Zr3Pd4Sb4 (I-42m) / PET-OMAD-S (machine-learned potential) (remark: without LO-TO splitting) / highest-frequency Γ mode without LO–TO splitting 217 1/cm
ordered Ga$_{0.2}$Al$_{0.8}$P (I$\bar{4}$m2, no. 119) / PBEsol (remark: without LO-TO splitting) / highest-frequency Γ mode without LO–TO splitting 474 1/cm
ZnN$_{6}$ (P2$_{1}$/c, no. 14), biaxial ε$_{∥}$ = +0.5%, (100) plane / rVV10 (remark: without LO-TO splitting) / highest-frequency Γ mode without LO–TO splitting 2178 1/cm
Zr2AlC (P63/mmc), on the lattice of Nb2AlC / PET-OMat-S (machine-learned potential) (remark: without LO-TO splitting) / highest-frequency Γ mode without LO–TO splitting 650 1/cm